DFT results

[r2SCAN meta-GGA] FeNb4S8 [P63/mmc], (10-10) surface, ending in half a plane of Nb over 2 S, 2 S, FeNb2, 2 S, 2 S, 2 Nb and 2 S: surface formation energy = 1.2 J m⁻²
[r2SCAN meta-GGA] bismuth orthotantalate (BiTaO4) [#2], (001) face, outermost layer O, subsurface Bi, O, O, Ta and O: surface formation energy = 0.9 J m⁻²
[r2SCAN meta-GGA] TmNiB4 (thulium nickel boride) [#55], (100) face, outermost layer B (out of TmNiB2), subsurface B, TmNiB (out of TmNiB2) and B: surface formation energy = 2.9 J m⁻²
[r2SCAN meta-GGA] intermetallic MgIr4ZnGa2 [#123], (101) face, outermost layer a half-occupied layer of MgZn, subsurface 2 Ir: surface formation energy = 2.4 J m⁻²
[r2SCAN meta-GGA] Ba2BiInO6 (barium bismuth indium oxide) [#225], (110) face, outermost layer a half-occupied layer of O, subsurface Ba2BiInO2: surface formation energy = 1.2 J m⁻²
[r2SCAN meta-GGA] LaMgPtGe2 [I-4m2], (001) surface, ending in half a plane of La over Ge: surface formation energy = 1.4 J m⁻²
[r2SCAN meta-GGA] PbGaO(BO3) [#62], (100) face, outermost layer O (out of 3 O), subsurface B, 2 O (out of 3 O) and O: surface formation energy = 0.9 J m⁻²
[r2SCAN+rVV10] BaAu2S2 (barium gold sulfide) [#141], (101) face, outermost layer a half-occupied layer of Au, subsurface BaS: surface formation energy = 0.7 J m⁻²
[r2SCAN meta-GGA] h-ZrRuP [P-62m], (10-10) surface, ending in Zr over P: surface formation energy = 2.4 J m⁻²
[r2SCAN meta-GGA] intermetallic CaNiGa4 [#63], (100) face, outermost layer CaNiGa4, subsurface CaNiGa4: surface formation energy = 1.1 J m⁻²
[r2SCAN meta-GGA] WFeP8 [P-31c], (0001) surface, ending in half a plane of Fe over P: surface formation energy = 1.4 J m⁻²
[r2SCAN+rVV10] Cs2Li3I5 (cesium lithium iodide) [#12], (010) face, outermost layer Cs2Li3I5, subsurface Cs2Li3I5: surface formation energy = 0.2 J m⁻²
[r2SCAN+rVV10] Ga2SnSe4 [Cccm], (010) surface, ending in half a plane of Sn over Se: surface formation energy = 0.3 J m⁻²
[r2SCAN meta-GGA] intermetallic Sc2Al [#194], (11-20) face, outermost layer Sc2Al, subsurface Sc2Al: surface formation energy = 1.3 J m⁻²
[r2SCAN+rVV10] intermetallic Y5PtBi2 [#62], (010) face, outermost layer Bi, subsurface Y: surface formation energy = 1.2 J m⁻²
[r2SCAN+rVV10] rubidium hexabromoantimonate(IV) (Rb2SbBr6) [#225], (331) face, outermost layer 2 Br (out of RbBr3), subsurface RbBr (out of RbBr3) and Sb: surface formation energy = 0.2 J m⁻²
[r2SCAN meta-GGA] NiIrO4 (nickel iridium oxide) [#109], (100) face, outermost layer O, subsurface NiIrO2: surface formation energy = 1.3 J m⁻²
[r2SCAN meta-GGA] B2 AuZn, (111) face, outermost layer a half-occupied layer of Au, subsurface Zn: surface formation energy = 0.9 J m⁻²
[r2SCAN meta-GGA] zinc-blende BP [F-43m], (100) surface, ending in half a plane of P over B: surface formation energy = 3.4 J m⁻²
[r2SCAN+rVV10] C4H12CaO10 [#2], (001) face, outermost layer O, subsurface H: surface formation energy = 0.4 J m⁻²
[r2SCAN+U] FeVMoO7 [P-1], (101) surface, ending in O (out of FeO2) over Mo, 2 O, O, FeO (out of FeO2) and 2 O: surface formation energy = 0.4 J m⁻²
[r2SCAN meta-GGA] LiDyP4O12 [C2/c], (110) surface, ending in half a plane of P2O4 over O: surface formation energy = 0.8 J m⁻²
[r2SCAN meta-GGA] Ag6SbF12 [#148], (10-11) face, outermost layer F, subsurface AgF: surface formation energy = 0.3 J m⁻²
[r2SCAN meta-GGA] anti-CdI2-type ditantalum carbide, (10-10) face, outermost layer Ta, subsurface C: surface formation energy = 3.9 J m⁻²
[r2SCAN meta-GGA] intermetallic Y2Rh2In3 [#12], (010) face, outermost layer Y2Rh2In3, subsurface Y2Rh2In3: surface formation energy = 1.3 J m⁻²
[r2SCAN meta-GGA] CaMg2F6 (calcium magnesium fluoride) [#12], (010) face, outermost layer CaMg2F6, subsurface CaMg2F6: surface formation energy = 0.7 J m⁻²
[r2SCAN meta-GGA] intermetallic LaMgFe2Al7 [#55], (010) face, outermost layer Al, subsurface LaAl2: surface formation energy = 1.5 J m⁻²
[r2SCAN meta-GGA] lithium metatantalate (LiTaO3) [#62], (001) face, outermost layer O (out of 3 O), subsurface a half-occupied layer of Li, Ta, 3 O, 2 O (out of 3 O) and Ta: surface formation energy = 0.9 J m⁻²
[r2SCAN meta-GGA] dihafnium nitride (Hf2N) [#58], (010) face, outermost layer Hf, subsurface N: surface formation energy = 2.7 J m⁻²
[r2SCAN meta-GGA] intermetallic Sc2IrPt [#123], (102) face, outermost layer Sc2IrPt, subsurface Sc2IrPt: surface formation energy = 1.5 J m⁻²
[r2SCAN meta-GGA] GaV2O5 (gallium vanadium oxide) [#2], (001) face, outermost layer a half-occupied layer of O, subsurface 2 O and GaVO2: surface formation energy = 0.8 J m⁻²
[r2SCAN+U+rVV10] Ni(N2H5)2(SO4)2 [P-1], (010) surface, ending in H over O: surface formation energy = 0.5 J m⁻²